First-principles data

r²SCAN predicts that Ca$_{12}$Pd$_6$Sn intermetallic (Im$\bar{3}$) has a states at the Fermi level of 0.37 per eV per atom.

r²SCAN gives Ag$_6$BO$_8$S (I4$_1$/amd) a states at the Fermi level of 0.28 per eV per atom.